Calculated properties

With r²SCAN-D4/SMD//B3LYP-D4 with no outer waters, we obtain for [Hf(OH)4(H2O)2](aq) + C5H8O2 ⇌ [Hf(C5H7O2)(OH)3(H2O)](aq) + 2 H2O (ligand, in any protonation state: acetylacetonate) (remark: not checked against measurements, and ωB97M-V/SMD's mean absolute error on binding constants is 8.1 log units) a base-10 logarithm of the equilibrium constant at 25 °C of 10.0.